At the LDA level, GeC (#160) (remark: doubtful: it includes the strain energy of another functional's geometry) shows a formation energy of 0.43 eV/atom.

According to PBEsol, SnZnCu2S2Se2 (#1) (50% unlike-species pairs, P1 ordering) has a formation energy of -0.42 eV/atom.

At the HSE06 level, CuRu8 (#139) shows a formation energy of 0.18 eV/atom.

According to PBEsol, B7Bi3As2Sb2 (#160) has a formation energy of 0.52 eV/atom.

At the HSE06 level, Co6Ga5Al (Cmmm) (remark: doubtful: it includes the strain energy of another functional's geometry) shows a formation energy of -0.13 eV/atom.

At the N12 level, GaRu4 (#87) (remark: doubtful: it includes the strain energy of another functional's geometry) shows a formation energy of -0.03 eV/atom.

At the r2SCAN+rVV10 level, Al5Cu2Ta (#139) shows a formation energy of -0.21 eV/atom.

According to PET-OMat-S (machine-learned potential), CuCo3V2 (#38) has a formation energy of -0.04 eV/atom.